Compound; Space group; System; Theory; Result
GaTlNaRbF6(210) surface; F-43m; -; DFT-r2SCAN; specific surface energy 0.5 J/m2
mercury hafnium nitride HgHfN2; R-3m; -; r2SCAN+rVV10; V/N 15 Å³/atom
K2CuV2O8; Pc; -; r2SCAN+U; "maximum magnetic moment on an individual atom 0.62 μB; μ_0M 0.00 T; energy advantage of parallel spin alignment over the best alternative arrangement -4 meV per magnetic atom"
LiZn2InTe4; I-42m; interstitial H; the study of a defect (r2SCAN+rVV10, against HSE06's band edges); defect formation energy E_f (E_F at midgap, most favorable chemical potentials) 2.13 eV
magnesium phosphide MgP2; P41212; -; DD-RSH-CAM; offset of the lowest direct gap above the band gap calculated with DD-RSH-CAM 0.08 eV
magnesium titanium boride Mg2TiB4; R-3m; (0001) face, slab: large; DFT-r2SCAN; "meta-GGA (r2SCAN) adsorption energy for *H -0.38 eV; energy of adsorption of CH3 (r²SCAN meta-GGA) 0.59 eV; r2SCAN adsorption energy of H relative to that of CH3 -0.96 eV"
Tm-Lu-Al compound TmLu3Al8; P3m1; -; DFT-r2SCAN; "D_calc 6.57 g/cm³; energy above the convex hull of competing phases 11 meV atom⁻¹; density of states at the Fermi level 0.53 per eV per atom"
aluminum vanadium oxide AlVO4; P3121; -; derived from HSE06, and from the study of self-trapping (r2SCAN, with the carrier's self-interaction removed), with any spin-orbit correction; computed band gap (including any spin-orbit correction) minus the self-trapped electron level depth 3.45 eV
barium copper nitride BaCuN; P42/mmc; -; r2SCAN+rVV10; "shear modulus of elasticity 36 GPa; E 94 GPa"
Hf-Ta-Mn compound HfTaMn4; P-6m2; -; DFT-r2SCAN; "D_calc 10.68 g/cm³; energy above the convex hull of competing phases 2 meV atom⁻¹; E_coh 4.68 eV/atom; density of states at the Fermi level 0.50 per eV per atom"
Be5Ge2Si3N10; C222; -; DFT-r2SCAN; computed VBM–CBM gap 4.0 eV
ordered In0.3Al0.7Sb(051) surface; C222; -; r2SCAN+rVV10; specific surface energy 0.7 J/m2